TaWN₂ (P6̄m2, no. 187), (112̄0) face, 7.3-Å-thick slab
functional: DFT (r2SCAN)
remark: doubtful: it includes the strain energy of another functional's geometry
surface energy: 2.35 J/m²

Nb₂W₃ (Fmmm, no. 69), (010) face, 9.0-Å-thick slab
functional: MACE-MPA-0 (machine-learned potential)
surface energy: 2.82 J/m²

rutile TiO2 (P42/mnm), (100) surface, 4.6 Å film
functional: optB86b-vdW
remark: doubtful: it includes the strain energy of another functional's geometry
surface energy: 0.97 J/m²
observed: TiO2 (rutile, P42/mnm): mean surface energy 2.2 J/m² (surface enthalpy)

Cd₂SSe (R3̄m, no. 166), (112̄0) face, 5.9-Å-thick slab
functional: PET-OMat-S (machine-learned potential)
surface energy: 0.58 J/m²